{"compound": "(0001)-oriented hexagonal La2O3 with a hydroxylated surface carrying 10.0 OH sites per nm²", "system": "Br atom (bonded to 2 La of the surface; accepting 2 H bonds from O) of reacted HBr (split into Br (on La) and H (on O)), surface coverage 0.83 nm⁻²", "method": "r²SCAN on r²SCAN+rVV10 geometries", "remark": "one of several forms of this termination; the surface is metastable, as it has a lower form; other products may be lower", "atoms-in-molecules (AIM) charge on Br in the ground state [e]": -0.78}
{"compound": "bare CoSi2(111), ending in a Si-Co-Si trilayer", "system": "Br atom (bonded to Ti; one of 2 alike) of intact adsorbed TiBr4, coverage 0.91 per nm²", "method": "r²SCAN on r²SCAN+rVV10 geometries", "remark": "partly dissociated, with a bond stretched by over 18%; at best metastable, as a reacted form is lower", "atoms-in-molecules (AIM) charge on Br in the ground state [e]": -0.51, "atoms-in-molecules (AIM) charge on Br with the core vacancy present and its charge counted [e]": 0.04, "adsorbate's uptake of Bader electrons in response to core ionisation (overstates the charge transfer)": 0.71, "range of initial-state Br 3d5/2 core-level shifts among like atoms (max − min) [eV]": 0.28}